Calculated properties

Ag13Te (P3) / r²SCAN+rVV10 / volume per atom 18.6 Å³ per atom
LiRhCdSn (P6_3mc) / r²SCAN+rVV10 / ΔHf -0.29 eV/atom
CaBi7V8O32 (P1), gap: HSE06, wavelength: 589, thickness: 500 / an independent-particle absorption spectrum (r²SCAN, shifted to HSE06's gap) / theoretical absorption onset relative to the band gap 0.07 eV / n(589 nm) 2.47 / birefringence at 589 nm 0.043
ScWCN (P63mc), (10-10) surface / DFT-r2SCAN / surface energy per unit area 2.77 J m-2
MoTeO6 (P2_1/c), element: O / r²SCAN+U / surface V_O formation energy -0.07 eV
TmCuZn2O4 (P-3m1), (10-10) surface / DFT-r2SCAN (remark: 4f levels left out) / IP 4.58 eV
NaTi2W2N5 (R-3m) / DFT-r2SCAN / dominant facet family's share of the equilibrium crystal shape (ECS) area 34 % / equilibrium crystal shape (ECS) elongation 1 / equilibrium morphology sphericity 0.91 / E_form (5 nm NP) -0.981 eV/atom
LiVMoS4 (Pmma) / DFT-HSE06 / theoretical energy band gap 1.22 eV